Compound & Space group & Case & Method & Result \\
\hline
C7H3ClN2O2 & P-1 & -1.6% uniaxial strain along [010] & HSE06+D3 & theoretical smallest direct gap 3.953 eV \\
LaFI2 & #160 & - & rev-vdW-DF2 & hole mass (harmonic mean over directions) 0.718 m_e; shear modulus (Hill average) 13.17 GPa; Young's modulus (Hill average) 33.76 GPa; elastic constant C11 75.36 GPa; elastic constant C12 30.99 GPa \\
C20H14N2 & #2 & at p = 3 GPa & r2SCAN+D3(BJ)-ATM & mean electron mass 2.21 electron masses \\
BaSrRu2O6 & #44 & - & GGA-PBEsol & volume 12.3 Å³ per atom \\
Sr2HfTiO6 & #123 & - & WC & volume 12.9 Å³ per atom \\
Mg2Fe2Ge2N & C2/m & +1% biaxial strain in the (010) plane & GGA-PBEsol & volume 14.1 Å³ per atom \\
Ba2GaO4 & #139 & - & GGA-PBEsol & energy of formation -2.25 eV per atom \\
Nb7Si & I4/mmm & - & MS2 & energy of formation -0.06 eV per atom \\
Be3Hg3SeTe5 & #156 & - & PET-OMAD-S (machine-learned potential) & volume 27.0 Å³ per atom \\
PrPd2In & #225 & in the PrAg2In lattice & PBEsol+SOC & density of states within about 0.2 eV of the Fermi level 2.309 states/eV per atom; largest spin moment on one atom 1.892 μB; largest orbital moment on one atom, in size 1.827 μB \\
Cd3NbAu4 & #123 & - & GGA-PBEsol & energy of formation -0.19 eV per atom \\
MgHgZn4Te6 & #156 & - & PET-OMat-S+D3(BJ) (machine-learned potential) & elastic constant C44 13.96 GPa; Poisson's ratio (Hill average) 0.328; longitudinal speed of sound in a polycrystal 3.390 km/s; transverse speed of sound in a polycrystal 1.716 km/s; elastic Debye temperature 184.1 K \\